First-principles data

a 4-atom Zn cluster on monolayer MoTe2, lowest form found, unreacted with the surface
functional: rev-vdW-DF2
remark: the same calculation in r2SCAN+rVV10 missed its lab check
E_b = [n E_adatom/slab − E_cluster/slab − (n − 1) E_slab]/n: 0.15 eV
ΔE for detaching one adatom to infinite separation on the surface: 0.17 eV
energy per atom relative to the bulk metal: 0.80 eV
per-atom atomisation energy of the adsorbed cluster into gas-phase atoms, leaving the clean slab: 0.30 eV
ΔE of fission into supported clusters of size 2 and 2: 0.38 eV

GaP (gallium monophosphide), O_{P}–O_{P}, charge +2, atom: Ga with 2 O at 1.98 Å and 2 P at 2.43 Å, 2.0 Å from the defect
functional: r2SCAN ΔSCF
remark: such values missed their lab check, which had only other elements; one k-point can split like atoms by about 0.3 eV
Ga 2p XPS chemical shift relative to the defect-free host: 1.29 eV
Ga 2p initial-state CLS vs. defect-free bulk: 0.87 eV
final-state contribution to the Ga 2p core-level shift relative to the perfect crystal: 0.42 eV

amorphous In-Ga-Zn oxide (In:Ga:Zn = 3:1:2), O atom (bonded to 3 In and 1 Ga; 2.69 Å from the defect) at an O vacancy with one H 2.1 Å away (charge -1; as H on metal; the missing O was bonded to 3 In; the metals nearest to the vacant site are In at 1.8 Å, In at 2.1 Å, In at 2.5 Å, In at 3.7 Å and In at 3.7 Å)
functional: LAK on r2SCAN geometries
remark: such values missed their lab check; a learned potential made the glass; the structure isn't a minimum in HSE06; it may ionize in a larger cell; metals trap two of the electrons, and in HSE06 such forms are almost never as stable as charge +1
¹⁷O QCC (C_Q): 2.57 MHz

HF2⁻ attack on Si(SiH3)3–Cl (molecular model of silicon after a halogen etch) in water with rupture of the Si–Cl bond, 1 extra explicit H2O, etchant concentration 1 mol/L, stepwise via adduct
functional: ωB97M-V/C-PCM//B3LYP-D4
remark: this method missed its lab check; with so few waters the separated reactants lie too high, so the etchant seems too reactive
relative Gibbs energy of the pre-reactive complex (25 °C, separated reactants as zero): 16.3 kJ/mol
Gibbs energy of activation Δ‡G for TS1 measured from the isolated reactants (formation of the Si-F bond, 25 °C): 17.1 kJ/mol
ΔG(INT) vs. separated reactants (adduct, 25 °C): -21.0 kJ/mol
free energy of the product complex with respect to the isolated reactants at 25 °C: -28.7 kJ/mol